Simulation summary

tetragonal carbon diselenide [No. 136] (pressurized to 2 GPa) was studied in vdW-DF3-opt1 (remark: without LO-TO splitting), where its top zone-centre optical mode equals 1277 cm^-1. rhombohedral CaTiCl6 [No. 148] was studied in r²SCAN (remark: without LO-TO splitting), where its top zone-centre optical mode equals 333 cm^-1. Within GFN1-xTB (tight binding), orthorhombic Al4NP2As [No. 25] (remark: without LO-TO splitting) is found to have a top zone-centre optical mode of 436 cm^-1. rhombohedral BaSrScNbO6 [No. 146] was studied in GGA-PBEsol (remark: without LO-TO splitting), where its top zone-centre optical mode equals 801 cm^-1. Within GGA-PBEsol, monoclinic Pb3Sn2CdS6 [No. 12] (remark: without LO-TO splitting) is found to have a top zone-centre optical mode of 235 cm^-1. Within HISS, tetragonal Ir5Sn2 [No. 123] (remark: doubtful: it relaxed to a cell whose proportions differ from the given one's by over 8%; without LO-TO splitting) is found to have a top zone-centre optical mode of 228 cm^-1. Within GGA-PBEsol, hexagonal Mn2Rh3Ge [No. 194] (remark: not the ground state; without LO-TO splitting) is found to have a top zone-centre optical mode of 364 cm^-1. Within GGA-PBEsol, tetragonal TaCu4Al3 [No. 123] (remark: without LO-TO splitting) is found to have a top zone-centre optical mode of 308 cm^-1. hexagonal CsZrI3 [No. 194] was studied in MACE-MPA-0 (machine-learned potential) (remark: without LO-TO splitting), where its top zone-centre optical mode equals 144 cm^-1. hexagonal HfPd6Ge6 [No. 191] was studied in PET-OMat-S (machine-learned potential) (remark: without LO-TO splitting), where its top zone-centre optical mode equals 275 cm^-1. Within GGA-PBEsol, trigonal Zn3Al3Si2TaO14 [No. 150] (remark: without LO-TO splitting) is found to have a top zone-centre optical mode of 977 cm^-1. tetragonal Pb2CdSnS4 [No. 99] was studied in GGA-PBEsol (remark: without LO-TO splitting), where its top zone-centre optical mode equals 257 cm^-1.